Formula  Symmetry  System  Theory  Result  observed
Pb8S11  C2  -  DFT-HSE06  theoretical minimum direct band gap 1.26 eV  -
delafossite AgScO2  R-3m  -  r2SCAN+rVV10  shear modulus 38 GPa; Young's modulus (Y) 106 GPa  -
Ta4C3P  P63/mmc  -  r2SCAN+rVV10  theoretical density 13.51 g/cc; energy relative to competing phases 23 meV atom⁻¹; cohesive energy (E_coh) 8.28 eV per atom; D(EF) 0.21 per eV per atom  -
CdZnSeS  R3m  -  DFT-r2SCAN  a-axis lattice thermal conductivity at 300 K (r2SCAN, phonon BTE) 5.41 W/m-K; phonon thermal conductivity along b at 300 K from r²SCAN Boltzmann transport calculations 5.41 W/m-K; κL along c at 300 K (r2SCAN-BTE) 5.76 W/m-K; phonon mean free path at 50% cumulative lattice thermal conductivity at 300 K (BTE, r2SCAN) 113.9 nm; average lattice thermal conductivity κL at 300 K without isotope scattering (Boltzmann transport equation, r2SCAN) 5.62 W/m-K; 4ph share of heat-carrying phonon scattering at T = 300 K in r2SCAN 23 %  -
MgCdI4  I-4  -  DFT-r2SCAN  K0 7 GPa  -
KAgTa2Si4O14  Pc  -  HSEsol  mean atomic volume 13.6 Å3/atom  -
Ac2InGe2  P4/mbm  (310) surface  DFT-PBEsol  workfunction 3.21 eV  -
Li4Si2H  C2/m  -  DFT-r2SCAN  r2SCAN resistivity of a square wire of width 8 nm at 300 K 37.5 uOhm cm; weight resistivity due to phonon scattering (T = 300 K) 27.6 μΩ cm g/cm³  -
Sr3PbCu8O8  P-1  -  r2SCAN+U  shear modulus 20 GPa; Young's modulus (Y) 55 GPa  -
Bi2Se2S  Pnma  -  r2SCAN with the gap of HSE06, with independent particles  imaginary refractive index k of the film at 365 nm 2.95; 365 nm refractive index (RI) of the film 4.25  -
CoO2  Pnnm  -  r2SCAN+U  theoretical band gap Eg 0.00 eV  -
Ba2Sn  Fm-3m  (110) surface  r2SCAN+rVV10  γ_surf 0.52 J/m²  -
Ti3Fe5ZnSn3  P3m1  -  r2SCAN+rVV10  formation energy per atom -0.12 eV per atom  -
NiHfO3  R-3  -  HSE06, on the structure from r2SCAN+U, of the electrons alone, at long wavelengths  refractive index n 2.062; birefringence 0.065  -
Li3ScTa2Ir3Ga2As  Imm2  -  DFT-HSE06  magnetic moment per atom 0.00 μB per atom  -
TiO2-OI  Pbca  (010) surface  DFT-r2SCAN  γ_surf 0.81 J/m²  TiO2 (brookite, Pbca): mean surface energy 1 J/m² (calorimetry)
CsHgGaSe3  C2/c  temperature: 300  DFT-r2SCAN  κL along c at 300 K (r2SCAN-BTE) 0.27 W/m-K  -
Sc2Nb4C3N3  P-3m1  -  DFT-r2SCAN  shear modulus 190 GPa; Young's modulus (Y) 464 GPa  -
Sc5MgOs4  R-3m  -  Meep, on r2SCAN  wire grid polariser extinction ratio (ER) at 365 nm 39.3 dB; TM transmittance of the wire grid at 365 nm 63 %  -
α-Rh2As(331) surface  -  -  DFT-r2SCAN  γ_surf 1.70 J/m²  -
NaSi2As3  Cc  -  DFT-r2SCAN  formation energy per atom -0.15 eV per atom  -
Li4ON2  Imm2  -  anisotropic Eliashberg theory in r2SCAN  anisotropic Eliashberg Tc (r2SCAN) 0.0 K  -
NiSn2  Fm-3m  (110) surface, no spin  DFT-r2SCAN  workfunction 4.48 eV  -
hP6-WB2  -  -  optB86b-vdW  formation energy per atom -0.37 eV per atom  -